First-principles data

OH-terminated α-cristobalite SiO2(101) bearing 4.9 single Si–OH groups per square nanometer, O atom (in C3H11HfO6Ti; bonded to Ti and Hf; accepting an H bond from O) of the adsorbed product of the step Hf-O-H* + Ti(OMe)4 → Hf-O-Ti(OMe)3* + MeOH (earlier: HfCl4 binds at O-H and loses Cl as HCl, then H2O replaces the grafted group's Cl with OH, releasing HCl (three times)), at a coverage of 0.61/nm²; r²SCAN on r²SCAN+rVV10 geometries (remark: the product may have lower forms); ground-state Bader charge of O: -1.18 e; Bader charge of O with the core hole (hole charge included): -0.72 e; adsorbate Bader electron gain in the core-hole state (overstates charge transfer): 0.13
clean Ru(0001) surface, reaction [C2H3O2]* + Ti(NMe2)4 → NMe2* + [C2H3O2]Ti(NMe2)3* (Ti(NMe2)4 = tetrakis(dimethylamido)titanium) at a full inhibitor layer of acetic acid (bound by AcOH → C2H3O2* + ½ H2; 7.6 per nm²), 1.57 nm² supercell; r²SCAN+rVV10 (remark: not checked against measurements; a surface atom is drawn up, over an unknown barrier; from a constrained structure, not a true saddle); apparent activation energy relative to the separated reactants: 5.61 eV; activation energy Ea referenced to the adsorbed state: 6.16 eV